PBEsol ΔSCF on r²SCAN+rVV10 geometries gives a surface Ti atom (bonded to 5 N, and to Si of the adsorbate; 0.1 Å below the adsorbate-free surface's top heavy atom) beside reacted SiI4 (split into I3Si (on Ti) and I (on Ti)) on bare TiN(100) (coverage 0.86 per nm²) (remark: its lab check passed, but had no case like this; other products may be lower) a Ti 2p3/2 binding energy shift relative to the substrate peak of -0.05 eV.

HSE06-D3(BJ)//r²SCAN+rVV10 gives the reaction O-H* + BCl3 → O-BCl2* + HCl (first ligand exchange) on hydroxylated m-HfO2(001) slab carrying 7.6 bridging OH groups per square nanometre (computational cell spanning 1.06 nm^2) (remark: r2SCAN+rVV10 missed its lab check on barriers; a higher saddle may lie on the way; a lower path may exist) a barrier height ΔE‡ referenced to the adsorbed reactant state of 1.08 eV, a TS energy relative to isolated reactants of -1.09 eV and a ΔE‡_rev (from an intermediate) of 1.77 eV.

ωB97M-V/C-PCM//B3LYP-D4 predicts that NH3-mediated Si–N bond cleavage in the Si(OH)3-NH2 cluster model of SiN_x in water (3 additional explicit water molecules, 1 M etchant, associative mechanism) (remark: this method missed its lab check; ωB97M-V's Si-N barriers are far below those from measured etch rates) has a Gibbs free energy barrier at 25 °C (largest rise from the reactants or any preceding minimum) of 59.2 kJ mol⁻¹ and a log10(k_Eyring/s⁻¹) per bond at 25 °C with 1 mol/L etchant of 2.4.

RPBE//r²SCAN+rVV10 predicts that HF/β-Si3N4(0001) (reconstructed, initially bare, HF coverage 9.3 nm⁻²) (in-plane supercell area: 1.50 nm2) (remark: a rebuilt layer, which a real surface needn't reach) has a vacuum level offset between the modified and unmodified surfaces (modified minus unmodified), referenced to the bulk-like region of the slab of -0.90 eV.

optB88-vdW//rev-vdW-DF2 predicts that CHOH adsorbed on Ir(111) precovered with 1.9 (EtCp) per nm² (1.61 nm² cell) (remark: the same calculation in rev-vdW-DF2 missed its lab check on clean surfaces) has a formation energy w.r.t. CH4(g) + H2O(g) + H2(g) of 1.08 eV.

PBEsol ΔSCF on r²SCAN+rVV10 geometries predicts that a Cl atom (in ClHSi; bonded to Si) of reacted SiH3Cl (split into ClH2Si (on Co) and H (on Co)) on bare Co(0001) (coverage 1.19 per nm²) (remark: its lab check passed, but had no case like this; other products may be lower) has a Cl 2p3/2 core-level binding energy relative to EF (calibrated against one experimental peak) of 199.38 eV.

LC-ωPBE-D3(BJ)/SMD//B3LYP-D4 with no outer waters gives the reaction [Au(NO3)(H2O)] + NO3⁻ ⇌ [Au(NO3)2]⁻ + H2O in aqueous solution (ligand, in any protonation state: nitrate) (remark: the same calculation in ωB97M-V/SMD missed its lab check; the method's mean absolute error on like measurements is 10.4 log units) a log10 of the association constant at 25 °C of 0.9.

PW6B95-D3(BJ)//ωB97X-D3(BJ) gives the ligand redistribution TiF4(g) + SiCl(CH3)3(g) → TiClF3(g) + SiF(CH3)3(g) (remark: not checked against measurements) an enthalpic barrier at 298 K from infinitely separated reactants along the singlet reaction path of 65.1 kJ mol⁻¹.

transition-state theory on PBEsol with r²SCAN+rVV10's prefactor predicts that a Bi adatom on Nb(110) (remark: the same calculation in r2SCAN+rVV10 missed its lab check on barriers) has a single-path hopping rate in the most favorable direction at 25 °C of 3.3e+06 s⁻¹, a single-path hopping rate in the most favorable direction at 100 °C of 4.3e+07 s⁻¹, a single-path hopping rate in the most favorable direction at 250 °C of 8e+08 s⁻¹ and a single-path hopping rate in the most favorable direction at 400 °C of 4e+09 s⁻¹.

r²SCAN ΔSCF on r²SCAN+rVV10 geometries gives an N atom (in C2H6N; bonded to 2 C, and to Si of the surface) of reacted HfCp(NMe2)3 (split into C9H17FHfN2 (with F from the slab, with no bond to the surface) and C2H6N (on Si)) on Si(100)-(2×1), with one F on each dimer atom (coverage 0.85 per nm²) (remark: not checked against measurements; other products may be lower) a N 1s core-level shift (CLS) vs. N bonded to 2 C and Hf in gas-phase CpHf(NMe2)3, averaged over 3 such atoms of 1.11 eV, a ΔEIS(N 1s) relative to N bonded to 2 C and Hf in gaseous HfCp(NMe2)3, averaged over 3 such atoms of 2.44 eV and a ΔEFS, final-state part of the N 1s CLS referenced to N bound to 2 C and Hf in gaseous CpHf(NMe2)3, mean of 3 such atoms of -1.33 eV.

r2SCAN meta-GGA predicts that the 18 In atoms in a-InGaZnO (In:Ga:Zn = 1:2:1) (non-defective cell, melt-quench realization 7) (remark: not checked against measurements; a learned potential made the glass) has an average initial-state In 1s binding energy shift of the 6 atoms coordinated by 5 O, relative to the average over all In atoms of 0.10 eV and an average initial-state In 1s binding energy shift of the 11 atoms coordinated by 6 O, relative to the average over all In atoms of -0.06 eV.

LAK on r²SCAN geometries gives a Ga atom (bonded to 4 O; 3.85 Å from the defect) at an O vacancy holding one H (charge +1; as H on metal; the missing O was bonded to 2 Ga and 1 Zn; nearest metals Ga at 2.0 Å, Ga at 2.0 Å, Zn at 2.6 Å, Ga at 3.1 Å and Ga at 3.3 Å) in amorphous gallium-zinc oxide (5:1 Ga:Zn) (remark: such values missed their lab check; a learned potential made the glass) a ⁷¹Ga C_Q of 20.6 MHz.